{"formula": "Rh2CoSn", "sg": "I4/mmm", "xc": "r2SCAN meta-GGA", "Rh local moment [μ_B]": 0.39, "Co local moment [μ_B]": 2.13}
{"formula": "quadruple perovskite CaCu3Mn4O12", "sg": "Im-3", "xc": "r2SCAN+U", "Cu local moment [μ_B]": -0.63, "Mn local moment [μ_B]": 2.58, "O local moment [μ_B]": -0.07}